We ran HSE06 on monoclinic AgBi5Nb4O18 (space group Cm) and found that its calculated direct gap E_g^dir is 3.83 eV, its bandgap calculated with spin–orbit coupling (SOC) is 3.33 eV and its calculated SOC-corrected minimum direct gap is 3.53 eV. In experiments on MgSnO3 (phase not stated), the optical gap is 3.38 eV (film, direct allowed, spray-deposited from 1:1 Mg:Sn solution, annealed at 500 C, Tauc plot). When LiNbO3-type magnesium metastannate is calculated with GW (G0W0@r²SCAN), the calculated direct gap E_g^dir is 4.99 eV, the quasiparticle renormalization factor Z at the VBM is 0.78, the Z(CBM) is 0.83, the bandgap calculated with spin–orbit coupling (SOC) is 4.87 eV and the calculated SOC-corrected minimum direct gap is 4.99 eV. When rhombohedral PmHICl (space group R3m) is calculated with r²SCAN+rVV10 (remark: 4f levels left out), the calculated direct gap E_g^dir is 3.89 eV, the bandgap calculated with spin–orbit coupling (SOC) is 3.51 eV and the calculated SOC-corrected minimum direct gap is 3.60 eV. When orthorhombic AgInF5 (space group Immm) is calculated with HSE06, the calculated direct gap E_g^dir is 2.67 eV. We ran HSE06 on rhombohedral CsYTe3O8 (space group R-3) and found that its calculated direct gap E_g^dir is 4.73 eV, its bandgap calculated with spin–orbit coupling (SOC) is 4.62 eV and its calculated SOC-corrected minimum direct gap is 4.70 eV. When Ba2PbO3 (space group P-1) is calculated with HSE06, the calculated direct gap E_g^dir is 3.73 eV, the bandgap calculated with spin–orbit coupling (SOC) is 3.61 eV and the calculated SOC-corrected minimum direct gap is 3.70 eV. When orthorhombic ScAmSe3 (space group Cmcm) is calculated with HSE06, the calculated direct gap E_g^dir is 0.26 eV. When cubic Cd6SnO8 (space group Fm-3m) is calculated with HSE06, the calculated direct gap E_g^dir is 1.44 eV, the bandgap calculated with spin–orbit coupling (SOC) is 1.43 eV and the calculated SOC-corrected minimum direct gap is 1.43 eV. When monoclinic lithium metaphosphate (LiPO3) (space group P21/c) is calculated with HSE06, the calculated direct gap E_g^dir is 7.64 eV and the bandgap calculated with spin–orbit coupling (SOC) is 7.64 eV. When monoclinic Tl3Nd2DyTe6 (space group C2/m) is calculated with r²SCAN+rVV10 (remark: 4f levels left out), the calculated direct gap E_g^dir is 1.48 eV, the bandgap calculated with spin–orbit coupling (SOC) is 0.59 eV and the calculated SOC-corrected minimum direct gap is 1.28 eV. When triclinic Ag3Br5 (space group P-1) is calculated with HSE06, the calculated direct gap E_g^dir is 1.69 eV and the bandgap calculated with spin–orbit coupling (SOC) is 1.52 eV. We ran HSE06 on monoclinic Ca2ScMoO6 (space group C2/m) and found that its calculated direct gap E_g^dir is 1.56 eV. We ran HSE06 on monoclinic Cs3Sr2US6 (space group C2/m) and found that its calculated direct gap E_g^dir is 2.92 eV. When trigonal TlU(AsO4)2 (space group P-3m1) is calculated with HSE06, the calculated direct gap E_g^dir is 3.64 eV. We ran HSE06 on orthorhombic Ag3I2F (space group Cmcm) and found that its calculated direct gap E_g^dir is 3.17 eV, its bandgap calculated with spin–orbit coupling (SOC) is 2.58 eV and its calculated SOC-corrected minimum direct gap is 3.03 eV. When rhombohedral Cs2InPu3O12 (space group R-3m) is calculated with HSE06, the calculated direct gap E_g^dir is 2.07 eV. We ran HSE06 on orthorhombic Pb2MgNpO8 (space group Cmmm) and found that its calculated direct gap E_g^dir is 3.02 eV. When monoclinic PdRuCl6 (space group C2/m) is calculated with HSE06, the calculated direct gap E_g^dir is 1.98 eV. When triclinic C22H20N2O3 (space group P1) is calculated with r²SCAN+rVV10, the calculated direct gap E_g^dir is 2.06 eV. When BiCoF5 (space group C2/c) is calculated with HSE06, the calculated direct gap E_g^dir is 4.78 eV and the bandgap calculated with spin–orbit coupling (SOC) is 4.10 eV. When rubidium carnallite (RbMgCl3·6H2O) is calculated with r2SCAN, the calculated direct gap E_g^dir is 5.84 eV. When tetragonal YPaGe2O8 (space group I-4m2) is calculated with HSE06, the calculated direct gap E_g^dir is 5.01 eV, the bandgap calculated with spin–orbit coupling (SOC) is 4.68 eV and the calculated SOC-corrected minimum direct gap is 4.74 eV. We ran HSE06 on monoclinic NHS2O4Cl2 (space group P21/c) and found that its calculated direct gap E_g^dir is 6.03 eV and its bandgap calculated with spin–orbit coupling (SOC) is 5.95 eV. When tetragonal GdLu(PO4)2 (space group I-4m2) is calculated with HSE06, the calculated direct gap E_g^dir is 7.87 eV. We ran r²SCAN+U on monoclinic Li2FeO2 (space group C2/m) and found that its calculated direct gap E_g^dir is 2.93 eV. As measured, CaTiO3 (Pnma) has a band gap of 3.5 eV (approximate value). As measured, CaTiO3 (orthorhombic perovskite, Pnma) has a smallest direct gap of 3.5 eV (Gamma-Gamma, approximate). We ran HSE06 on cubic CaTiO3 (space group Pm-3m) and found that its calculated direct gap E_g^dir is 3.91 eV and its bandgap calculated with spin–orbit coupling (SOC) is 3.39 eV. We ran r2SCAN on trigonal GaPaSnO6 (space group P-31c) and found that its calculated direct gap E_g^dir is 3.31 eV and its bandgap calculated with spin–orbit coupling (SOC) is 3.08 eV. We ran HSE06 on monoclinic AgAl5Te8 (space group C2) and found that its calculated direct gap E_g^dir is 1.54 eV, its bandgap calculated with spin–orbit coupling (SOC) is 1.37 eV and its calculated SOC-corrected minimum direct gap is 1.37 eV. When C17H18OS2 (space group Iba2) is calculated with HSE06, the calculated direct gap E_g^dir is 4.37 eV and the bandgap calculated with spin–orbit coupling (SOC) is 4.37 eV. When trigonal SnSb4Se7 (space group P-3m1) is calculated with HSE06, the calculated direct gap E_g^dir is 0.31 eV, the bandgap calculated with spin–orbit coupling (SOC) is 0.20 eV and the calculated SOC-corrected minimum direct gap is 0.20 eV. We ran HSE06 on triclinic C16H11BrO2 (space group P-1) and found that its calculated direct gap E_g^dir is 3.53 eV and its bandgap calculated with spin–orbit coupling (SOC) is 3.53 eV. When monoclinic LiAg(NO3)2 (space group C2/c) is calculated with HSE06, the calculated direct gap E_g^dir is 3.56 eV and the bandgap calculated with spin–orbit coupling (SOC) is 3.53 eV.